DFT results

2H-AgGaO2 (space group P63/mmc) | r²SCAN | mean electron effective mass 0.35 electron masses
trigonal SrMg₂N₂ (space group P3̄m1, trigonal), on the lattice of CaMg2N2 | GGA-PBEsol | mean electron effective mass 0.49 electron masses
3C-SiC, -3.6% biaxial strain in the (001) plane | LDA | mean electron effective mass 0.29 electron masses [experimental value: unstrained SiC (zincblende, F-43m): electron mass 0.31 m_e]
cubic AlAs, -1% uniaxial strain along [001] | PBE+D3(BJ) (remark: doubtful: the result may have an error that comes from the set-up or the analysis) | mean electron effective mass 0.33 electron masses [experimental value: unstrained AlAs (F-43m): electron mass 0.71 m_e (density-of-states, X minimum)]
rhombohedral MgZnSe₂ (space group R3̄m, rhombohedral) | GGA-PBE | mean electron effective mass 0.22 electron masses
NaCl-type SrS, -1.2% uniaxial strain along [111] | LDA | mean electron effective mass 0.38 electron masses
rocksalt CaS, +2% uniaxial strain along [001] | PBE+D4 (remark: doubtful) | mean electron effective mass 0.42 electron masses
wurtzite BP (space group P6₃mc, hexagonal), +1.6% biaxial strain in the (11-20) plane | GGA-PBEsol | mean electron effective mass 0.35 electron masses [experimental value: unstrained BP (zincblende, F-43m): electron mass 0.67 m_e (300 K)]